First-principles data

compound  symmetry  method  shear modulus [GPa]  Young's modulus [GPa]
Sm3AlO6  Cmc21, orthorhombic  r²SCAN+rVV10  65  171
U2Ni9Al  Immm  DFT-PBEsol  82  216
TaPd2  Immm, orthorhombic  DFT-r2SCAN  78  210
Sc6Co16Si7  Fm-3m, cubic  DFT-r2SCAN  96  241
In4GeTe3S  Pa-3, cubic  r²SCAN+rVV10  21  52
W10Ge10Si9  P-4  DFT-r2SCAN  130  318
K2Zn13Te14  P42/nmc, tetragonal  r²SCAN+rVV10  22  58
SmCoGe2  Cmcm, orthorhombic  DFT-r2SCAN  53  135
BiGaO3  I4/m, tetragonal  DFT-r2SCAN  32  82
Mg2Ni3Pt  R-3m, rhombohedral  DFT-r2SCAN  68  175
Y2Bi12PtRuO24  P-1  DFT-r2SCAN  28  73
Sr3LaSbTe2Se  R3m, rhombohedral  r²SCAN+rVV10  26  65
YTcSi3  I4mm  DFT-r2SCAN  35  96
CrWO6  P-1  r²SCAN+U+rVV10  41  96
Sb4Te2Se  R-3m, rhombohedral  r²SCAN+rVV10  21  51
Zn4BeS5  I-4m2, tetragonal  DFT-r2SCAN  40  103